Simulation summary

| formula | symmetry | case | method | remark | result |
|---|---|---|---|---|---|
| Ge3C | P3m1 | neutral H interstitial, 36-atom cell, C-rich | PET-OMAD-S (machine-learned potential) | - | defect formation enthalpy ΔH_f 0.16 eV |
| ordered Mg₀.₅Cd₀.₅O | P4/mmm | (110) surface, 4.6 Å thick layer | PW91 | - | valence band maximum below the vacuum level 4.36 eV |
| BiTlSeTe | R3m | (112̄0) surface, 4.4 Å thick layer | PBE0@PBE | - | conduction band minimum below the vacuum level 2.98 eV |
| NiPtSi₂ | Pmc2₁ | (010) surface, 17.3 Å thick layer | r2SCAN meta-GGA | - | electron work function 4.70 eV |
| AuCrS2 | R-3m | (11-20) surface, 3.6 Å film | DFT (PBE) | - | net magnetic moment μ 0.75 Bohr magnetons per atom |
| TiSSe | - | Cl substituting for Se in a sheet, 1 in 12 | DFT (PBE) | - | unit-cell parameter a 3.477 Å; distance between the outermost atomic planes 3.010 Å; avg. dopant–NN distance (3 neighbors) 2.590 Å; ΔA_atom/A_atom 0.113 % |
| BiYCd₂O₄Br₂ | Pm | - | DFT (PBEsol) | doubtful | hole effective mass m_h* harmonically averaged over directions 2.069 m_e |
| ordered Ge₀.₈Si₀.₂ | C2/m | (100) surface, 11.6 Å thick hydrogen-passivated film | HSE06@PBE | - | conduction band minimum below the vacuum level 3.50 eV |